DFT results

crystal & space group & system & theory & remark & result \\
\hline
tetragonal titanium aluminide (TiAl) & P4/mmm & C bound to the Ti vacancy, C coordinated by 2 Al and 3 Ti & DFT-r2SCAN & not checked against measurements; run without spin, though r2SCAN would give the crystal moments; a site further from the vacancy may bind it more & binding energy of interstitial carbon to the vacancy excluding ZPE (positive for attraction) -0.38 eV; E$_{bind}$(C_i–vacancy) incl. ZPE (attraction positive) -0.37 eV \\
orthorhombic titanium monosilicide (TiSi) & Pnma & C bound to the Si vacancy, C coordinated by 7 Ti and 2 Si & PBEsol on rescaled r²SCAN geometries & not checked against measurements & binding energy of interstitial carbon to the vacancy excluding ZPE (positive for attraction) 2.45 eV; trapping energy of interstitial carbon at the vacancy (positive if trapping is favourable, including r2SCAN zero-point energy) 2.51 eV \\